{"formula": "Ta5TiC6", "sg": "Cmmm", "case": "+1.5% uniaxial strain along [100], other dimensions held", "xc": "PBEsol", "avg. NN distance rNN [Å]": 2.191}
{"formula": "Sn4Pb9Si3", "sg": "P3m1", "xc": "PET-MAD-S 1.6 (machine-learned potential)", "enthalpy of formation [eV atom⁻¹]": 0.3}